According to DFT-PBEsol, Sn2HfGeP4 (Cm) (remark: doubtful) has an E_form of -0.04 eV per atom.
According to DFT-PBE, Hf4CN3 (Pmmm) has an E_form of -1.61 eV per atom.
At the DFT-PBEsol level, Sn3PtS8 (R-3m) shows an E_form of -0.45 eV per atom.
According to DFT-PBEsol, B2 CoFe has an E_form of -0.03 eV per atom.
At the r2SCAN+rVV10 level, MnWB2 (Amm2) (remark: doubtful: it includes the strain energy of another functional's geometry) shows an E_form of -0.44 eV per atom.
At the DFT-PBE level, K2Na2PBr (P4mm) shows an E_form of -0.76 eV per atom.
According to DFT-PBEsol, CoPdPAs (Pmm2) has an E_form of -0.34 eV per atom.
According to PET-OMat-S (machine-learned potential), Ta2NbC3 (P-6m2) has an E_form of -0.43 eV per atom.
According to DFT (r2SCAN), Co2ZrSi2 (I4/mmm) (remark: doubtful: it includes the strain energy of another functional's geometry) has an E_form of -0.77 eV per atom.
At the LAK level, HfTaNbC3 (P-3m1) (P-3m1 order with 33% unlike pairs) (remark: doubtful: it includes the strain energy of another functional's geometry) shows an E_form of -0.78 eV per atom.
According to DFT-PBE, Mg17La2Mn4 (Cm) has an E_form of 0.15 eV per atom.
At the DFT-PBEsol level, Ba3ZrSn2O9 (P-3m1) shows an E_form of -2.66 eV per atom.
According to DFT-PBE, CsCl-type NbRu has an E_form of -0.17 eV per atom.
According to DFT-PBE, Cr3Co3Ge2 (P-6m2) has an E_form of 0.00 eV per atom.
According to DFT-PBE, Sn2Mo3Ge5 (I-4m2) (remark: doubtful: it includes the strain energy of another functional's geometry) has an E_form of 0.55 eV per atom.
According to DFT-PBE, HfTiN2 (P4/mmm) (remark: doubtful: it includes the strain energy of another functional's geometry) has an E_form of -1.69 eV per atom.
According to DFT-PBEsol, ordered PbS0.375Se0.625 (Pm) has an E_form of -0.54 eV per atom.
According to DFT-PBE, a two-dimensional crystal of ReMoTe4 has an E_form of -0.13 eV per atom.
At the DFT-PBEsol level, HfMoTiN3 (Imm2) shows an E_form of -1.44 eV per atom.
At the DFT-PBE level, SrCaCd2O4 (P4/mmm) shows an E_form of -1.82 eV per atom.
At the DFT-PBE level, TiMoIr3Co3 (P-4m2) (remark: doubtful: it includes the strain energy of another functional's geometry) shows an E_form of -0.30 eV per atom.
At the DFT-PBE level, ordered GeTe0.5Se0.5 (Pmc21) (remark: doubtful: it includes the strain energy of another functional's geometry) shows an E_form of -0.12 eV per atom.
At the LAK level, ordered PdGe0.25Si0.75 (R3) (remark: doubtful: it includes the strain energy of another functional's geometry) shows an E_form of -0.13 eV per atom.
According to r2SCAN+rVV10, Zr2WVN4 (Cm) (remark: doubtful: it includes the strain energy of another functional's geometry) has an E_form of -1.20 eV per atom.